Simulation summary

With HSE06 on r²SCAN geometries, we obtain for an O atom (bonded to 2 In, 1 Ga and 1 Zn; 3.35 Å from the defect) at an O vacancy holding two H (charge +2; as one H on metal and a hydroxyl; the missing O was bonded to 2 Ga and 2 Zn; nearest metals Ga at 1.8 Å, Ga at 1.9 Å, Zn at 2.6 Å, Zn at 3.4 Å and Zn at 3.6 Å) in low-density amorphous structure of InGaZnO<sub>4</sub> at 5.24 grams per cubic centimetre (remark: such values missed their lab check; a learned potential made the glass; includes a lasting rearrangement of the glass) an electric quadrupole coupling constant C_Q of the O-17 nucleus of 4.70 MHz.